{"formula": "ordered PtIn1.5Al0.5", "sg": "No. 65", "xc": "AM05", "formation energy [eV atom⁻¹]": -0.49}
{"formula": "FeCrSiGe", "sg": "P21", "xc": "MACE-MPA-0 (machine-learned potential)", "formation energy [eV atom⁻¹]": -0.19}
{"formula": "SrSbO3", "sg": "No. 221", "xc": "DFT-LDA", "formation energy [eV atom⁻¹]": -2.26}
{"formula": "ordered Hf0.25Zr0.75Se2", "sg": "No. 38", "xc": "r2SCAN meta-GGA", "formation energy [eV atom⁻¹]": -1.27}
{"formula": "B2 CoFe", "xc": "AM05", "formation energy [eV atom⁻¹]": -0.02}
{"formula": "ordered Al2S1.5Se1.5", "sg": "No. 10", "xc": "PBEsol+D3(BJ)", "remark": "doubtful: it includes the strain energy of another functional's geometry", "formation energy [eV atom⁻¹]": -0.96}
{"formula": "In4AlPAs4", "sg": "No. 8", "xc": "PET-OMAD-S (machine-learned potential)", "formation energy [eV atom⁻¹]": -0.24}
{"formula": "Cu4S2SeTe", "sg": "No. 156", "xc": "PET-MAD-S 1.6 (machine-learned potential)", "formation energy [eV atom⁻¹]": -0.21}
{"formula": "2H-AuAlO2", "sg": "P63/mmc", "xc": "PBEsol+D3(BJ)", "remark": "doubtful: it includes the strain energy of another functional's geometry", "formation energy [eV atom⁻¹]": -1.92}
{"formula": "ordered Ta0.5Nb0.5P", "sg": "No. 156", "xc": "r²SCAN+SOC", "remark": "doubtful: it includes the strain energy of another functional's geometry", "formation energy [eV atom⁻¹]": -0.22}
{"formula": "ordered Sn0.375Si0.625", "sg": "No. 15", "xc": "DFT (PBE)", "formation energy [eV atom⁻¹]": 0.10}
{"formula": "WReS3Se", "sg": "No. 156", "xc": "MACE-MPA-0 (machine-learned potential)", "remark": "doubtful: it includes the strain energy of another functional's geometry", "formation energy [eV atom⁻¹]": -0.48}
{"formula": "ordered Sn0.5Si0.5O2", "sg": "No. 7", "xc": "DFT-LDA", "formation energy [eV atom⁻¹]": -2.37}
{"formula": "Hf2Ti3TaN6", "sg": "No. 8", "xc": "DFT (PBE)", "remark": "doubtful: it includes the strain energy of another functional's geometry", "formation energy [eV atom⁻¹]": -1.81}
{"formula": "HfTaNb2N4", "sg": "No. 123", "xc": "WC", "remark": "doubtful: it includes the strain energy of another functional's geometry", "formation energy [eV atom⁻¹]": -1.34}
{"formula": "ZrMoSe3Te", "sg": "P3m1", "xc": "r²SCAN+rVV10", "formation energy [eV atom⁻¹]": -0.84}
{"formula": "ZnSiBi2", "sg": "No. 123", "xc": "DFT (PBEsol)", "formation energy [eV atom⁻¹]": 0.36}
{"formula": "V2TaNbO8", "sg": "Immm", "case": "spins ferromagnetic", "xc": "r2SCAN meta-GGA", "remark": "doubtful: it includes the strain energy of another functional's geometry", "formation energy [eV atom⁻¹]": -2.81}
{"formula": "TaNbN2", "sg": "Imm2", "xc": "revPBE", "formation energy [eV atom⁻¹]": -1.21}
{"formula": "TiVMoN3", "sg": "P3m1", "xc": "PET-OMat-S (machine-learned potential)", "formation energy [eV atom⁻¹]": -1.00}
{"formula": "Ag3In4", "sg": "No. 139", "xc": "r2SCAN meta-GGA", "formation energy [eV atom⁻¹]": 0.01}
{"formula": "La2MnAlSe6", "sg": "No. 123", "xc": "DFT (PBE)", "remark": "doubtful: it includes the strain energy of another functional's geometry", "formation energy [eV atom⁻¹]": -1.05}
{"formula": "SnSiGe2O8", "sg": "No. 15", "xc": "DFT (PBE)", "formation energy [eV atom⁻¹]": -1.78}
{"formula": "1T-HfSe2", "sg": "No. 164", "xc": "r²SCAN+rVV10", "formation energy [eV atom⁻¹]": -1.56}
{"formula": "NaBiSe2", "sg": "No. 74", "xc": "DFT (PBE)", "formation energy [eV atom⁻¹]": -0.67}
{"formula": "ZnMn2Te4", "sg": "No. 227", "xc": "DFT (PBEsol)", "remark": "doubtful: it includes the strain energy of another functional's geometry", "formation energy [eV atom⁻¹]": -0.13}
{"formula": "KSbS2", "sg": "No. 166", "xc": "PET-MAD-S 1.6+D3(BJ) (machine-learned potential)", "formation energy [eV atom⁻¹]": -0.89}
{"formula": "Cs2CuAsBr6", "sg": "No. 123", "xc": "PET-MAD-S 1.6 (machine-learned potential)", "formation energy [eV atom⁻¹]": -1.21}
{"formula": "Eu2STe", "sg": "P4/mmm", "xc": "SCAN", "remark": "doubtful: it includes the strain energy of another functional's geometry", "formation energy [eV atom⁻¹]": -2.04}
{"formula": "Sr2ZrTiO6", "sg": "P4/mmm", "xc": "DFT (PBEsol)", "formation energy [eV atom⁻¹]": -3.27}
{"formula": "Hf3Ta2", "sg": "No. 156", "xc": "DFT (PBEsol)", "formation energy [eV atom⁻¹]": 0.21}
{"formula": "CdZn3O4", "sg": "Imm2", "xc": "DFT (PBEsol)", "formation energy [eV atom⁻¹]": -1.28}